Relaxed structures from a DFT study of Ir(CH3C(O)CHC(CH2)O)(C2H4)2 adsorbed on Ir(100)

They can include metastable forms and reference structures, such as a clean host or a free molecule. Learned potentials proposed many of the starting structures, and made any amorphous part.

A slab (C9H14Ir126O2), relaxed in rev-vdW-DF2 with the first 75 atoms held:
151
Lattice="13.643 0 0 0 13.643 0 0 0 25" pbc="T T F"
Ir 0 0 6
Ir 2.729 0 6
Ir 5.457 0 6
Ir 8.186 0 6
Ir 10.914 0 6
Ir 0 2.729 6
Ir 2.729 2.729 6
Ir 5.457 2.729 6
Ir 8.186 2.729 6
Ir 10.914 2.729 6
Ir 0 5.457 6
Ir 2.729 5.457 6
Ir 5.457 5.457 6
Ir 8.186 5.457 6
Ir 10.914 5.457 6
Ir 0 8.186 6
Ir 2.729 8.186 6
Ir 5.457 8.186 6
Ir 8.186 8.186 6
Ir 10.914 8.186 6
Ir 0 10.914 6
Ir 2.729 10.914 6
Ir 5.457 10.914 6
Ir 8.186 10.914 6
Ir 10.914 10.914 6
Ir 1.364 1.364 7.929
Ir 4.093 1.364 7.929
Ir 6.822 1.364 7.929
Ir 9.55 1.364 7.929
Ir 12.279 1.364 7.929
Ir 1.364 4.093 7.929
Ir 4.093 4.093 7.929
Ir 6.822 4.093 7.929
Ir 9.55 4.093 7.929
Ir 12.279 4.093 7.929
Ir 1.364 6.822 7.929
Ir 4.093 6.822 7.929
Ir 6.822 6.822 7.929
Ir 9.55 6.822 7.929
Ir 12.279 6.822 7.929
Ir 1.364 9.55 7.929
Ir 4.093 9.55 7.929
Ir 6.822 9.55 7.929
Ir 9.55 9.55 7.929
Ir 12.279 9.55 7.929
Ir 1.364 12.279 7.929
Ir 4.093 12.279 7.929
Ir 6.822 12.279 7.929
Ir 9.55 12.279 7.929
Ir 12.279 12.279 7.929
Ir 0 0 9.859
Ir 2.729 0 9.859
Ir 5.457 0 9.859
Ir 8.186 0 9.859
Ir 10.914 0 9.859
Ir 0 2.729 9.859
Ir 2.729 2.729 9.859
Ir 5.457 2.729 9.859
Ir 8.186 2.729 9.859
Ir 10.914 2.729 9.859
Ir 0 5.457 9.859
Ir 2.729 5.457 9.859
Ir 5.457 5.457 9.859
Ir 8.186 5.457 9.859
Ir 10.914 5.457 9.859
Ir 0 8.186 9.859
Ir 2.729 8.186 9.859
Ir 5.457 8.186 9.859
Ir 8.186 8.186 9.859
Ir 10.914 8.186 9.859
Ir 0 10.914 9.859
Ir 2.729 10.914 9.859
Ir 5.457 10.914 9.859
Ir 8.186 10.914 9.859
Ir 10.914 10.914 9.859
Ir 1.36 1.36 11.824
Ir 4.099 1.364 11.795
Ir 6.811 1.367 11.826
Ir 9.55 1.36 11.796
Ir 12.288 1.358 11.831
Ir 1.352 4.107 11.798
Ir 4.1 4.091 11.807
Ir 6.826 4.09 11.814
Ir 9.551 4.1 11.79
Ir 12.29 4.096 11.825
Ir 1.352 6.813 11.822
Ir 4.101 6.819 11.815
Ir 6.816 6.811 11.822
Ir 9.554 6.833 11.796
Ir 12.291 6.807 11.83
Ir 1.364 9.549 11.805
Ir 4.097 9.547 11.807
Ir 12.275 9.549 11.807
Ir 6.822 9.552 11.812
Ir 9.547 9.553 11.803
Ir 1.35 12.273 11.807
Ir 4.099 12.283 11.811
Ir 6.818 12.286 11.82
Ir 9.547 12.274 11.804
Ir 12.284 12.288 11.832
Ir 8.188 -0.001 13.63
Ir 10.89 0 13.625
Ir 2.731 2.728 13.637
Ir 8.21 2.732 13.616
Ir 10.894 2.731 13.614
Ir 2.732 5.459 13.606
Ir 8.213 5.464 13.618
Ir 10.891 5.458 13.625
Ir 0 8.203 13.628
Ir 2.725 8.19 13.628
Ir 5.457 8.198 13.63
Ir 8.189 8.189 13.628
Ir 10.911 8.189 13.628
Ir 0 10.9 13.628
Ir 2.728 10.913 13.623
Ir 5.457 10.92 13.626
Ir 8.186 10.915 13.631
Ir 10.911 10.913 13.629
Ir 2.727 13.631 13.642
Ir 5.457 0.015 13.686
Ir 0.005 2.736 13.664
Ir 5.461 5.501 13.695
Ir 13.623 5.473 13.723
Ir 0.007 13.635 13.71
Ir 5.504 2.737 13.753
Ir 4.065 1.372 15.466
C 5.548 3.906 15.516
H 5.397 5.107 15.484
C 0.135 0.238 15.841
C 13.623 2.77 15.78
O 0.226 5.162 15.807
H 12.536 2.611 15.965
H 6.547 3.81 15.96
C 0.771 1.544 16.131
H 12.723 0.214 16.154
H 3.492 3.869 16.21
C 4.443 3.33 16.328
H 4.913 12.495 16.277
H 0.702 13.049 16.274
C 0.322 4.069 16.415
O 1.936 1.642 16.599
C 4.207 13.219 16.69
H 3.197 12.837 16.859
C 4.668 0.696 17.422
H 4.701 3.211 17.39
H 5.742 0.857 17.555
H 1.712 3.651 17.949
C 0.72 4.12 17.853
H 4.027 1.148 18.182
H 0.749 5.156 18.209
H 0.031 3.516 18.463

A slab (C9H14Ir126O2), relaxed in rev-vdW-DF2 with the first 75 atoms held:
151
Lattice="13.643 0 0 0 13.643 0 0 0 25" pbc="T T F"
Ir 0 0 6
Ir 2.729 0 6
Ir 5.457 0 6
Ir 8.186 0 6
Ir 10.914 0 6
Ir 0 2.729 6
Ir 2.729 2.729 6
Ir 5.457 2.729 6
Ir 8.186 2.729 6
Ir 10.914 2.729 6
Ir 0 5.457 6
Ir 2.729 5.457 6
Ir 5.457 5.457 6
Ir 8.186 5.457 6
Ir 10.914 5.457 6
Ir 0 8.186 6
Ir 2.729 8.186 6
Ir 5.457 8.186 6
Ir 8.186 8.186 6
Ir 10.914 8.186 6
Ir 0 10.914 6
Ir 2.729 10.914 6
Ir 5.457 10.914 6
Ir 8.186 10.914 6
Ir 10.914 10.914 6
Ir 1.364 1.364 7.929
Ir 4.093 1.364 7.929
Ir 6.822 1.364 7.929
Ir 9.55 1.364 7.929
Ir 12.279 1.364 7.929
Ir 1.364 4.093 7.929
Ir 4.093 4.093 7.929
Ir 6.822 4.093 7.929
Ir 9.55 4.093 7.929
Ir 12.279 4.093 7.929
Ir 1.364 6.822 7.929
Ir 4.093 6.822 7.929
Ir 6.822 6.822 7.929
Ir 9.55 6.822 7.929
Ir 12.279 6.822 7.929
Ir 1.364 9.55 7.929
Ir 4.093 9.55 7.929
Ir 6.822 9.55 7.929
Ir 9.55 9.55 7.929
Ir 12.279 9.55 7.929
Ir 1.364 12.279 7.929
Ir 4.093 12.279 7.929
Ir 6.822 12.279 7.929
Ir 9.55 12.279 7.929
Ir 12.279 12.279 7.929
Ir 0 0 9.859
Ir 2.729 0 9.859
Ir 5.457 0 9.859
Ir 8.186 0 9.859
Ir 10.914 0 9.859
Ir 0 2.729 9.859
Ir 2.729 2.729 9.859
Ir 5.457 2.729 9.859
Ir 8.186 2.729 9.859
Ir 10.914 2.729 9.859
Ir 0 5.457 9.859
Ir 2.729 5.457 9.859
Ir 5.457 5.457 9.859
Ir 8.186 5.457 9.859
Ir 10.914 5.457 9.859
Ir 0 8.186 9.859
Ir 2.729 8.186 9.859
Ir 5.457 8.186 9.859
Ir 8.186 8.186 9.859
Ir 10.914 8.186 9.859
Ir 0 10.914 9.859
Ir 2.729 10.914 9.859
Ir 5.457 10.914 9.859
Ir 8.186 10.914 9.859
Ir 10.914 10.914 9.859
Ir 1.364 1.362 11.815
Ir 4.083 1.38 11.822
Ir 6.814 1.361 11.818
Ir 9.556 1.364 11.804
Ir 12.293 1.372 11.823
Ir 1.369 4.091 11.819
Ir 4.11 4.098 11.812
Ir 6.821 4.073 11.809
Ir 9.544 4.103 11.821
Ir 12.288 4.082 11.815
Ir 1.356 6.844 11.807
Ir 4.09 6.822 11.811
Ir 6.833 6.821 11.787
Ir 9.542 6.829 11.813
Ir 12.277 6.825 11.799
Ir 1.372 9.541 11.834
Ir 9.542 9.544 11.828
Ir 4.077 9.551 11.816
Ir 6.831 9.554 11.815
Ir 12.274 9.55 11.808
Ir 1.357 12.274 11.801
Ir 4.087 12.283 11.795
Ir 6.827 12.286 11.8
Ir 9.549 12.275 11.808
Ir 12.269 12.277 11.799
Ir 8.19 2.71 13.62
Ir 10.904 2.727 13.629
Ir 0 5.486 13.616
Ir 2.741 5.454 13.639
Ir 10.931 5.464 13.623
Ir 5.447 8.229 13.606
Ir 10.919 8.184 13.635
Ir 13.624 8.19 13.634
Ir 2.726 10.931 13.626
Ir 5.455 10.945 13.611
Ir 8.18 10.921 13.636
Ir 10.911 10.912 13.629
Ir 13.638 10.913 13.627
Ir 2.724 13.623 13.62
Ir 5.455 13.64 13.627
Ir 8.187 13.64 13.63
Ir 10.91 13.639 13.627
Ir 13.635 13.614 13.621
Ir 5.442 2.719 13.677
Ir 13.596 2.73 13.699
Ir 8.274 5.445 13.677
Ir 5.437 5.464 13.683
Ir 2.729 8.17 13.72
Ir 8.129 8.158 13.72
Ir 2.709 2.688 13.772
O 6.922 5.902 15.208
C 1.52 2.7 15.528
H 0.313 2.827 15.485
Ir 4.044 4.081 15.492
C 7.073 7.266 15.556
C 5.744 7.953 15.666
C 3.203 8.001 15.832
H 1.624 1.716 16.006
H 1.536 4.788 16.143
C 4.465 7.252 16.054
H 5.821 8.953 16.119
H 3.308 9.059 16.121
H 6.266 2.516 16.261
C 2.062 3.838 16.324
H 2.357 7.525 16.344
O 4.471 6.087 16.543
H 8.99 6.924 16.51
C 5.78 3.404 16.674
C 8.035 7.425 16.718
H 6.425 4.275 16.804
H 8.229 8.489 16.912
C 4.592 3.267 17.421
H 2.128 3.632 17.401
H 4.145 2.278 17.553
H 7.578 6.977 17.62
H 4.341 4.004 18.189

A slab (C9H14Ir126O2), relaxed in rev-vdW-DF2 with the first 75 atoms held:
151
Lattice="13.643 0 0 0 13.643 0 0 0 25" pbc="T T F"
Ir 0 0 6
Ir 2.729 0 6
Ir 5.457 0 6
Ir 8.186 0 6
Ir 10.914 0 6
Ir 0 2.729 6
Ir 2.729 2.729 6
Ir 5.457 2.729 6
Ir 8.186 2.729 6
Ir 10.914 2.729 6
Ir 0 5.457 6
Ir 2.729 5.457 6
Ir 5.457 5.457 6
Ir 8.186 5.457 6
Ir 10.914 5.457 6
Ir 0 8.186 6
Ir 2.729 8.186 6
Ir 5.457 8.186 6
Ir 8.186 8.186 6
Ir 10.914 8.186 6
Ir 0 10.914 6
Ir 2.729 10.914 6
Ir 5.457 10.914 6
Ir 8.186 10.914 6
Ir 10.914 10.914 6
Ir 1.364 1.364 7.929
Ir 4.093 1.364 7.929
Ir 6.822 1.364 7.929
Ir 9.55 1.364 7.929
Ir 12.279 1.364 7.929
Ir 1.364 4.093 7.929
Ir 4.093 4.093 7.929
Ir 6.822 4.093 7.929
Ir 9.55 4.093 7.929
Ir 12.279 4.093 7.929
Ir 1.364 6.822 7.929
Ir 4.093 6.822 7.929
Ir 6.822 6.822 7.929
Ir 9.55 6.822 7.929
Ir 12.279 6.822 7.929
Ir 1.364 9.55 7.929
Ir 4.093 9.55 7.929
Ir 6.822 9.55 7.929
Ir 9.55 9.55 7.929
Ir 12.279 9.55 7.929
Ir 1.364 12.279 7.929
Ir 4.093 12.279 7.929
Ir 6.822 12.279 7.929
Ir 9.55 12.279 7.929
Ir 12.279 12.279 7.929
Ir 0 0 9.859
Ir 2.729 0 9.859
Ir 5.457 0 9.859
Ir 8.186 0 9.859
Ir 10.914 0 9.859
Ir 0 2.729 9.859
Ir 2.729 2.729 9.859
Ir 5.457 2.729 9.859
Ir 8.186 2.729 9.859
Ir 10.914 2.729 9.859
Ir 0 5.457 9.859
Ir 2.729 5.457 9.859
Ir 5.457 5.457 9.859
Ir 8.186 5.457 9.859
Ir 10.914 5.457 9.859
Ir 0 8.186 9.859
Ir 2.729 8.186 9.859
Ir 5.457 8.186 9.859
Ir 8.186 8.186 9.859
Ir 10.914 8.186 9.859
Ir 0 10.914 9.859
Ir 2.729 10.914 9.859
Ir 5.457 10.914 9.859
Ir 8.186 10.914 9.859
Ir 10.914 10.914 9.859
Ir 1.365 1.369 11.802
Ir 4.079 1.37 11.802
Ir 6.803 1.36 11.819
Ir 9.547 1.363 11.82
Ir 12.279 1.357 11.813
Ir 1.365 4.097 11.807
Ir 4.091 4.093 11.801
Ir 6.833 4.083 11.823
Ir 9.549 4.092 11.811
Ir 12.284 4.096 11.798
Ir 1.366 6.816 11.806
Ir 4.09 6.816 11.803
Ir 6.826 6.828 11.82
Ir 9.539 6.836 11.817
Ir 12.284 6.822 11.799
Ir 1.365 9.546 11.799
Ir 4.08 9.538 11.799
Ir 6.813 9.555 11.82
Ir 9.574 9.552 11.812
Ir 12.273 9.562 11.822
Ir 1.366 12.278 11.803
Ir 4.099 12.274 11.803
Ir 6.833 12.296 11.817
Ir 9.552 12.273 11.843
Ir 12.284 12.278 11.812
Ir 2.723 0.002 13.616
Ir 0.008 2.728 13.625
Ir 2.724 2.729 13.628
Ir 5.431 2.736 13.622
Ir 10.948 2.749 13.607
Ir 2.731 5.456 13.627
Ir 5.45 5.454 13.629
Ir 8.188 5.454 13.63
Ir 10.918 5.458 13.624
Ir 13.641 5.457 13.626
Ir 0.008 8.186 13.626
Ir 2.72 8.184 13.625
Ir 5.425 8.181 13.617
Ir 10.941 8.161 13.62
Ir 0.033 10.912 13.617
Ir 2.734 10.911 13.62
Ir 0.015 13.641 13.625
Ir 5.423 -0.001 13.661
Ir 10.936 0.023 13.682
Ir 8.175 2.756 13.664
Ir 8.182 8.139 13.702
Ir 5.433 10.921 13.666
Ir 8.199 10.903 13.723
Ir 10.932 10.894 13.702
Ir 8.19 13.618 13.771
C 8.418 1.331 15.545
H 8.105 8.489 15.471
C 8.217 9.706 15.483
Ir 6.672 12.164 15.516
H 9.164 2.159 15.617
O 11.097 11.199 15.791
C 10.568 13.564 15.768
C 9.058 0.035 15.882
H 9.21 9.831 15.931
H 7.498 1.509 16.101
H 4.417 0.071 16.188
H 11.048 0.788 16.252
H 6.194 9.608 16.313
C 7.108 10.213 16.34
C 11.063 12.303 16.385
O 8.422 12.798 16.622
C 5.365 13.485 16.684
H 5.916 0.714 17.043
H 4.718 11.503 17.304
C 5.528 12.236 17.334
H 7.439 10.4 17.372
C 11.554 12.345 17.793
H 12.449 12.991 17.829
H 11.81 11.343 18.152
H 6.199 12.16 18.194
H 10.793 12.811 18.438
